{"compound": "CH2CC adsorbate on Co(0001)", "method": "rev-vdW-DF2", "shortest bond from adsorbate C to surface Co [Å]": 1.85, "longest C-C bond length within the adsorbate [Å]": 1.42, "C-H bond length within the adsorbate [Å]": 1.09}
{"compound": "cyclo[CH2CH2CHCHCH] adsorbed on Co/Si-terminated CoSi(100)", "method": "rev-vdW-DF2", "shortest bond from adsorbate C to surface Co [Å]": 2.08, "shortest bond from adsorbate C to surface Si [Å]": 1.94, "longest C-C bond length within the adsorbate [Å]": 1.56}
{"compound": "cyclic surface species cyclo[CH2CH2CH2CHCH] on the mixed aluminum/cobalt-terminated CoAl(110) face", "method": "rev-vdW-DF2", "shortest bond from adsorbate C to surface Co [Å]": 2.03, "shortest bond from adsorbate C to surface Al [Å]": 2.41, "shortest bond from adsorbate H to surface Co [Å]": 1.71, "C-H bond length within the adsorbate [Å]": 1.18, "longest C-C bond length within the adsorbate [Å]": 1.55}